Calculated properties

[DFT (r2SCAN)] calcium ferrite-type NaAlSiO4: volumetric mass density = 3.85 g cm⁻³, E_hull (compound itself excluded from the hull) = 163 meV per atom, cohesion energy = 5.77 eV/atom [observed: NaAlSiO4 (nepheline, hexagonal, P63): density 2.623 g/cm³ (298 K)]
[DFT-PBEsol] Ta2TcRhAs2 [P21/m]: volumetric mass density = 13.01 g cm⁻³, density of states at the Fermi level = 0.37 per eV per atom
[DFT (r2SCAN)] Lu2NiIn [Cmcm]: volumetric mass density = 9.90 g cm⁻³, E_hull (compound itself excluded from the hull) = 51 meV per atom, cohesion energy = 4.39 eV/atom, density of states at the Fermi level = 0.58 per eV per atom
[r2SCAN+rVV10] ScAlCO [R-3m]: volumetric mass density = 3.54 g cm⁻³, E_hull (compound itself excluded from the hull) = 170 meV per atom, cohesion energy = 6.42 eV/atom
[DFT (r2SCAN)] Pb5Zn2F14 [Cmce]: volumetric mass density = 8.00 g cm⁻³, E_hull (compound itself excluded from the hull) = 9 meV per atom, cohesion energy = 3.96 eV/atom
[DFT-PBEsol] Ti2VB2C2 [R3m]: volumetric mass density = 5.12 g cm⁻³, density of states at the Fermi level = 0.43 per eV per atom
[r2SCAN+rVV10] LiNbO3-type PbZnO3: volumetric mass density = 8.81 g cm⁻³, E_hull (compound itself excluded from the hull) = 1 meV per atom, cohesion energy = 3.95 eV/atom
[DFT (r2SCAN)] Hg2AsCl2 [C2/m]: volumetric mass density = 6.97 g cm⁻³, E_hull (compound itself excluded from the hull) = -1 meV per atom, cohesion energy = 1.85 eV/atom
[DFT (r2SCAN)] CaNiSi [Pnma]: volumetric mass density = 3.68 g cm⁻³, cohesion energy = 4.32 eV/atom, density of states at the Fermi level = 0.492 per eV per atom
[r2SCAN+rVV10] Ba2Ag6S5 [P-1]: volumetric mass density = 6.08 g cm⁻³, E_hull (compound itself excluded from the hull) = 25 meV per atom, cohesion energy = 3.81 eV/atom
[r2SCAN+rVV10] Cs2EuBr4 [I4/mmm]: volumetric mass density = 4.02 g cm⁻³, E_hull (compound itself excluded from the hull) = 41 meV per atom, cohesion energy = 3.56 eV/atom
[r2SCAN+rVV10] Cs2HgF4 [I4/mmm]: volumetric mass density = 5.91 g cm⁻³, E_hull (compound itself excluded from the hull) = -5 meV per atom, cohesion energy = 3.29 eV/atom